formula & space group & theory & total energy with respect to the P1̄ structure [meV per atom] \\
\hline
Al₂SiO₅ & C2/c, monoclinic & PBE+D3 & 65.49 \\